| Formula | Symmetry | Functional | Result |
|---|---|---|---|
| Sr2AgGa3Ge4 | P-4m2 | DFT-r2SCAN | mean Bader charge (Sr) 1.42 e; mean Bader charge (Ag) -0.35 e; mean Bader charge (Ga) 0.02 e; mean Bader charge (Ge) -0.63 e |
| Ag8Ga3 | C2/m | DFT-r2SCAN | mean Bader charge (Ag) -0.10 e; mean Bader charge (Ga) 0.27 e |
| GdNiAl | P-62m | DFT-r2SCAN | reflectance (450 nm) 52 %; reflectance (550 nm) 54 %; reflectance (633 nm) 56 %; reflectance (650 nm) 55 % |
| ordered WTe1.5Se0.5 | P-6m2 | r²SCAN+rVV10 | distance to the next valence band 0.08 eV |
| NiFeIrO6 | P-31c | r²SCAN+U | nearest neighbours (Ir–O) 1.91 Å; nearest neighbours (Fe–O) 1.98 Å; nearest neighbours (Ni–O) 2.06 Å |
| BeZnGe2As4 | I-4 | DFT-r2SCAN | gap slope with pressure 25.9 meV/GPa; calculated gap slope with log volume -1.89 eV; hydrostatic bulk modulus 73.3 GPa |
| EuGa2Se2S2 | Cccm | r²SCAN+rVV10 | field gradient Vzz (Eu) 5.90 ×10²¹ V/m²; field gradient's asymmetry (Eu) 0.10; quadrupole coupling size (Eu) 129 MHz; highest NQR line (Eu) 38.6 MHz; field gradient Vzz (Ga) -3.13 ×10²¹ V/m²; field gradient's asymmetry (Ga) 0.00 |
| Mg5AgGa2 | Pbam | DFT-r2SCAN | electrons per atom (filled shells, Ag 4d) 9.9; band centre from the Fermi level (filled shells, Ag 4d) -5.57 eV; electrons per atom (filled shells, Ga 4s) 1.7; band centre from the Fermi level (filled shells, Ga 4s) -6.09 eV; electrons per atom (filled shells, Ga 4p) 3.4; band centre from the Fermi level (filled shells, Ga 4p) -2.57 eV |
| Ca6Pd2Au | Immm | DFT-r2SCAN | electrons per atom (filled shells, Pd 4d) 9.7; band centre from the Fermi level (filled shells, Pd 4d) -3.04 eV; electrons per atom (filled shells, Au 5d) 9.9; band centre from the Fermi level (filled shells, Au 5d) -4.45 eV |
| MgCr3(SO4)6 | R3 | r²SCAN+U | electron mass (in the ab plane) 18 m_e; electron mass (along c) 9.9 m_e |
| Ca2CuGa6 | P-3m1 | DFT-r2SCAN | interband ε2 (0.5 eV) 96; interband ε2 (0.75 eV) 70; interband ε2 (1 eV) 56; interband ε2 (1.25 eV) 41; interband ε2 (1.5 eV) 31; interband ε2 (2 eV) 18 |
| Sc4RuIn3 | P4/mmm | DFT-r2SCAN | electrons per atom (filled shells, In 5p) 2.4; band centre from the Fermi level (filled shells, In 5p) -2.62 eV |